Calculated properties

| compound | space group | measured | functional | wavenumber of the most intense infrared band [cm⁻¹] | integrated IR intensity (strongest peak) [km/mol] | combined IR intensity of all vibrational modes [km/mol] | highest LO frequency of the IR-active modes [cm⁻¹] |
|---|---|---|---|---|---|---|---|
| BaMgH₄ | #63 | - | r2SCAN meta-GGA | 625 | 2954 | 13071 | 1488 |
| half-Heusler ZrRuTe | - | - | r2SCAN meta-GGA | 210 | 1470 | 1622 | 267 |
| TaVO4 | C2/m | - | r2SCAN+U and HSE06 | 481 | 2022 | 8066 | 993 |
| B3 AlAs | - | zone-centre LO phonon = 402 cm⁻¹ (300 K) | r2SCAN meta-GGA | 358 | 695 | 695 | 399 |
| Co₄SnSe₈ | #216 | - | r2SCAN meta-GGA | 273 | 277 | 517 | 281 |
| KAs₄O₆I | #191 | - | r2SCAN+rVV10 and r2SCAN | 560 | 6337 | 8500 | 699 |
| Cd₄BeTe₅ | #82 | - | r2SCAN+rVV10 and r2SCAN | 414 | 668 | 1860 | 423 |
| Sc₃IrO₇ | #20 | - | r2SCAN and HSE06 | 295 | 1420 | 13894 | 849 |
| SnNbO₄ | #8 | - | r2SCAN meta-GGA | 497 | 1478 | 10228 | 863 |
| RbMgCl₃ | #194 | - | r2SCAN+rVV10 and r2SCAN | 294 | 450 | 953 | 355 |
| La₂Zr₂O₇ | #36 | - | r2SCAN meta-GGA | 260 | 2116 | 13818 | 771 |
| NbVO₄ | #35 | - | r2SCAN+U and HSE06 | 495 | 2099 | 9735 | 822 |
| Rb₂PtSe₂ | #71 | - | r2SCAN+rVV10 and r2SCAN | 215 | 137 | 308 | 230 |
| Mg₆PdO₈ | #225 | - | r2SCAN meta-GGA | 426 | 5023 | 7817 | 690 |
| Hf₂Ni₂InSb | #122 | - | r2SCAN meta-GGA | 226 | 984 | 1662 | 251 |
| Ca₆ZrO₈ | #225 | - | r2SCAN meta-GGA | 288 | 6745 | 10952 | 597 |